DFT results

formula, symmetry, case, method, remark, result
amorphous gallium-zinc oxide (5:1 Ga:Zn), -, "O atom (bonded to 3 Ga at 1.85 to 2.04 Å), pristine, quenched model 7", LAK on r2SCAN geometries, such values missed their lab check; a learned potential made the glass, quadrupole coupling C_Q of ¹⁷O 5.93 MHz
gas-phase ligand exchange ScCp2Cl + AlH3 → ScHCpCl + AlH2Cp, -, -, collision-limit rate theory on PW6B95-D3(BJ)//ωB97X-D3(BJ), "not checked against measurements; no saddle was found, and the real rate may be far lower; the pair may be trapped as a complex", "log10 of an upper bound on the rate constant in cm³ molecule⁻¹ s⁻¹ (100 °C, high-pressure limit) -25.9; log10 of an upper bound on the rate constant in cm³ molecule⁻¹ s⁻¹ (200 °C, high-pressure limit) -21.9; log10 of an upper bound on the rate constant in cm³ molecule⁻¹ s⁻¹ (300 °C, high-pressure limit) -19.3; log10 of an upper bound on the rate constant in cm³ molecule⁻¹ s⁻¹ (400 °C, high-pressure limit) -17.5"
pristine monoclinic ZrO₂(1̄11), -, "C atom (bonded to 3 H and C; one of 4 alike) of intact adsorbed SiH3(NiPr2), adsorbate coverage of 0.75 per nm²", r2SCAN+rVV10, -, bond length C-H 1.09 Å; bond length C-C 1.53 Å; height above the adsorbate-free surface's top heavy atom 3.7 Å
clean Co(0001), -, "C atom (bonded to H and 2 C, and to Co of the surface; one of 4 alike) of intact adsorbed CoCp2, adsorbate coverage of 1.19 per nm²", r2SCAN+rVV10, "partly dissociated, with a bond stretched by over 18%; at best metastable, as a reacted form is lower", bond length C-H 1.08 Å; shortest bond length C-C 1.40 Å; longest bond length C-C 1.45 Å; bond length C-Co (to the surface) 2.33 Å; height above the adsorbate-free surface's top heavy atom 2.4 Å
clean β-Ga₂O₃(010), -, "reaction GaCl3(CO)* + CO(g) → GaCl3(CO)2* at a top Ga atom (originally bonded to 3 O), 1.37 nm² slab cell", HSE06-D3(BJ)//r2SCAN+rVV10, "not checked against measurements; a state may be metastable; the surface is metastable, as it has a lower form", reaction energy of the ligand's uptake 0.14 eV
p(2×2) asymmetric-dimer reconstruction of clean Ge(100), -, "C atom (bonded to 3 H and C; one of 3 alike) of intact adsorbed dicobalt hexacarbonyl tert-butylacetylene, adsorbate coverage of 0.78 per nm²", r2SCAN on r2SCAN+rVV10 geometries, "partly dissociated, with a bond stretched by over 18%", "Bader charge of C (ground state) -0.04 e; Bader charge of C (with the core hole, counting its charge) -1.12 e; adsorbate's gain of Bader electrons with the core hole (which overstates the charge transfer) 0.16; range of the initial-state C 1s shifts over the like atoms (highest less lowest) 0.08 eV"
ferroelectric Pca2_1 ZrO₂(001) film sandwiched between W(110) electrodes under short-circuit conditions, -, "8 cation planes thick, bcc W strained to fit the film, abrupt single-domain model, polarization counted from cubic fluorite, with 1 O removed for each outermost cation at its top interface, polarized away from the top interface", PBEsol on r2SCAN+rVV10 geometries, the same calculation in HSE06 missed its lab check, electron barrier (interface that the polarization points away from) 1.05 eV; electron barrier (interface that the polarization points toward) 1.64 eV; hole barrier (interface that the polarization points away from) 2.80 eV; hole barrier (interface that the polarization points toward) 2.22 eV
TaAl3, I4/mmm, "D022 structure, in uniaxial strain normal to (100), lateral lattice held", r²SCAN, -, longitudinal modulus (at small strain) 271 GPa
antipolar orthorhombic (Pbca) Hf0.5Zr0.5O2 with La on 12.5% of the cation sites and compensating vacancies on 3.12% of the O sites, -, "clamped to the polar phase's (001) plane at 0% biaxial strain, in its own lowest orientation, one quasi-random Hf14Zr14La4O62 cell", HSE06 on r2SCAN+rVV10 geometries, not checked against measurements, highest filled level relative to the polar Pca21 film's (aligned at the anions) -0.06 eV; lowest empty level relative to the polar Pca21 film's (aligned at the anions) -0.04 eV
HfO₄Si, "I4₁/amd, no. 141", beryllium substituting for hafnium (Be_Hf), r²SCAN, -, "distance from the Be atom to its nearest neighbour, O (charge +2) 1.56 Å; displacement of the Be atom from the lattice site (charge +2) 1.09 Å; distance from the Be atom to its nearest neighbour, O (charge -1) 1.56 Å; displacement of the Be atom from the lattice site (charge -1) 1.14 Å; distance from the Be atom to its nearest neighbour, O (charge -2) 1.57 Å; displacement of the Be atom from the lattice site (charge -2) 1.08 Å"
wurtzite AlN with Mg on 12.5% of the cation sites and W on 4.17% of the cation sites, -, "stress-free, one quasi-random Al40Mg6W2N48 cell, uniform polarization reversal through the layered hexagonal structure", LDA, not checked against measurements, "switching barrier 105.7 meV per formula unit; energy of the reversed state relative to the start, with the dopants left in place 3.3 meV per formula unit; spontaneous polarization (half the charge switched along c) 126.7 μC/cm²"
amorphous In-Ga-Zn oxide (In:Ga:Zn = 1:1:2), -, "Zn atom (bonded to 5 O; to 3 O without the defect; 3.83 Å from the defect) at an O vacancy (charge 0; the missing O was bonded to 2 In and 1 Ga; nearest metals Ga at 1.5 Å, In at 1.7 Å, In at 2.2 Å, Ga at 3.3 Å and Ga at 3.5 Å)", r²SCAN, not checked against measurements; a learned potential made the glass; with the core hole its sign may differ, initial-state Zn 1s binding-energy shift (relative to its element's mean in the defect-free film) 0.04 eV; initial-state Zn 1s binding-energy shift (relative to the same atom without the defect) -0.57 eV
vacant O site near the interface of SiO₂ on both polar faces of Al₀.₂₅Ga₀.₇₅N, -, "d = 5.6 Å into a-SiO₂ from the metal-polar (0001) Al₀.₂₅Ga₀.₇₅N interface (#1), 2 Si nearest neighbours", r²SCAN, one site in one model; not converged with the cell's size; the same calculation in HSE06 missed its lab check, transition level above valence band of Al0.25Ga0.75N (+2/+1) 2.17 eV; transition level above valence band of Al0.25Ga0.75N (+1/0) 2.31 eV
O₃W, "P2₁/c, no. 14", strontium substituting for tungsten (Sr_W), r²SCAN, -, "distance from the Sr atom to its nearest neighbour, O (charge -2) 2.30 Å; displacement of the Sr atom from the lattice site (charge -2) 0.36 Å; distance from the Sr atom to its nearest neighbour, O (charge -4) 2.28 Å; displacement of the Sr atom from the lattice site (charge -4) 0.16 Å"
IrO₂, "P4₂/mnm, no. 136", interstitial vanadium atom, optB86b-vdW on r2SCAN geometries, not checked against measurements, solution energy (against bulk V) -0.08 eV
α-quartz O₂Si, -, "gallium-phosphorus pair (Ga_Si–P_Si), charge +1, spin 1/2, about C1 symmetry, nucleus: Ga with 4 O at 1.75 to 1.92 Å, part of the defect, 1.92 Å from the atom with the most spin", HSE06, "HSE06, which gave the structure, may spread the hole too far; the isotropic part lacks core polarization", isotropic ⁶⁹Ga hyperfine coupling a -82.2 MHz; axial ⁶⁹Ga hyperfine coupling b (A∥ = a + 2b) 1.45 MHz